Q: What does optB88-vdW//rev-vdW-DF2 give for CH2NC at Ni-terminated Ni2Si(100) (δ phase, b < a < c axis convention) precovered by 15.3 Si per nm² (simulation cell of 1.05 nm² in the surface plane) (remark: the same calculation in rev-vdW-DF2 missed its lab check on clean surfaces)?
A: The formation energy relative to CH4(g), NH3(g) and H2(g) is 3.06 eV and the weakening of adsorption relative to the clean surface (positive if weaker) is -0.14 eV.

Task: estimate the r2SCAN molecular dynamics result for the recoil ejection of Cu from the surface of bare Cu2O(111) (kick along the outward normal to the Cu atom, which has 1 Cu-O bond to the surface and lies 1.23 Å below the highest atom, 1.24 nm² cell at 0 K) (remark: not checked against measurements; may be off, as the trajectory didn't conserve energy well).
Answer: threshold recoil energy 4.35 eV and threshold recoil energy divided by the unrelaxed removal energy 1.17